Simulation summary

Calculations on MoSiGe (space group P3212) (at a pressure of 6 GPa) with PET-OMat-S+D3(BJ) (machine-learned potential) yield a lowest optical phonon at the zone centre (negative if imaginary) of 151.4 cm⁻¹.
Calculations on hafnium titanium carbide (Hf2Ti2C) (space group P-3m1) with HSEsol yield a lowest optical phonon at the zone centre (negative if imaginary) of 89.07 cm⁻¹.
Calculations on lanthanum aluminum indium oxide (LaAlIn2O6) (space group R-3) with DFT (PBEsol) yield a lowest optical phonon at the zone centre (negative if imaginary) of 104.0 cm⁻¹, a mean electronic relative permittivity of 4.104, a long-wavelength refractive index (mean over directions) of 2.026 and a birefringence (extraordinary less ordinary index) of -0.039.
With DFT (PBEsol), we obtain for lead zirconium titanium oxide (Pb3ZrTi2O9) (space group P4mm) (remark: doubtful: it relaxed to a cell whose proportions differ from the given one's by over 8%) a lowest optical phonon at the zone centre (negative if imaginary) of 32.59 cm⁻¹, a mean electronic relative permittivity of 6.837, a long-wavelength refractive index (mean over directions) of 2.615 and a birefringence (extraordinary less ordinary index) of -0.089.
With DFT (PBEsol), we obtain for 1T-palladium ditelluride (uniaxial strain ∥ [0001]: -2.25%, transverse dimensions constant) a lowest optical phonon at the zone centre (negative if imaginary) of 81.69 cm⁻¹.
Calculations on titanium vanadium silicide (TiVSi) (space group P4/nmm) (uniaxial strain ε = +2% along [100]) with MACE-MPA-0 (machine-learned potential) yield a lowest optical phonon at the zone centre (negative if imaginary) of 153.1 cm⁻¹.
Calculations on the Sc-Cu compound ScCu5 (space group F-43m) with PET-OMat-S (machine-learned potential) yield a lowest optical phonon at the zone centre (negative if imaginary) of 74.39 cm⁻¹.
With DFT (PBEsol), we obtain for RbNa2CuS2 (space group I4/mmm) a lowest optical phonon at the zone centre (negative if imaginary) of 22.02 cm⁻¹, a mean electronic relative permittivity of 3.692, a long-wavelength refractive index (mean over directions) of 1.921 and a birefringence (extraordinary less ordinary index) of 0.207.
With r2SCAN meta-GGA, we obtain for CN (space group Pnnm) ((010) plane strained biaxially by -4.5%) a lowest optical phonon at the zone centre (negative if imaginary) of 374.0 cm⁻¹.
With PET-MAD-S 1.6 (machine-learned potential), we obtain for cesium potassium fluoride (Cs4KF5) (space group I4) a lowest optical phonon at the zone centre (negative if imaginary) of 37.02 cm⁻¹.
With HISS, we obtain for Rh2PtNiAl4 (space group R-3m) a lowest optical phonon at the zone centre (negative if imaginary) of 91.28 cm⁻¹.
Calculations on Ga4Al2N4SbP (space group Cm) with PET-OMat-S (machine-learned potential) yield a lowest optical phonon at the zone centre (negative if imaginary) of 39.51 cm⁻¹.
With r2SCAN meta-GGA, we obtain for the Hf-Ti-Mn compound HfTi4Mn (space group C2/m) ((001) plane strained biaxially by -2.4%) a lowest optical phonon at the zone centre (negative if imaginary) of 110.7 cm⁻¹.
Calculations on yttrium silver sulfide (YAgS2) (space group P3m1) with r2SCAN meta-GGA yield a lowest optical phonon at the zone centre (negative if imaginary) of 52.99 cm⁻¹.
Calculations on In3GaN3Sb (space group Pm) with DFT (PBEsol) yield a lowest optical phonon at the zone centre (negative if imaginary) of 55.77 cm⁻¹.
Calculations on CsKRb2Mg4P4 (space group I4mm) with DFT (PBEsol) yield a lowest optical phonon at the zone centre (negative if imaginary) of 64.21 cm⁻¹, a mean electronic relative permittivity of 6.392, a long-wavelength refractive index (mean over directions) of 2.528 and a birefringence (extraordinary less ordinary index) of -0.244.
With DFT (PBEsol), we obtain for rock-salt lead selenide (uniaxial strain ∥ [111]: -3.6%, transverse dimensions constant) a lowest optical phonon at the zone centre (negative if imaginary) of 64.81 cm⁻¹.
Calculations on lanthanum bismuth gallium oxide (LaBiGa2O6) (space group R3) with SG4 yield a lowest optical phonon at the zone centre (negative if imaginary) of 88.07 cm⁻¹.
With CHGNet 0.3.0 (machine-learned potential), we obtain for L12 Ni3Ge (space group Pm-3m) a lowest optical phonon at the zone centre (negative if imaginary) of 101.0 cm⁻¹.
Calculations on molybdenum vanadium carbide (MoV2C2) (space group R-3m) with DFT (PBEsol) yield a lowest optical phonon at the zone centre (negative if imaginary) of 175.1 cm⁻¹.
Calculations on PdPtAgZn (space group I4/mmm) with HSE06 hybrid DFT yield a lowest optical phonon at the zone centre (negative if imaginary) of 87.91 cm⁻¹.
With r2SCAN+rVV10, we obtain for GST124 (GeSb2Te4) (space group R3m) ((0001) plane strained biaxially by -2%) a lowest optical phonon at the zone centre (negative if imaginary) of 36.17 cm⁻¹.
Calculations on LaNaOTe (space group P4/nmm) with SevenNet-l3i5 (machine-learned potential) yield a lowest optical phonon at the zone centre (negative if imaginary) of 46.46 cm⁻¹.
With SevenNet-l3i5 (machine-learned potential), we obtain for BaIn2AgZn (space group I4mm) (on the lattice of BaMg2AgZn) a lowest optical phonon at the zone centre (negative if imaginary) of 55.59 cm⁻¹.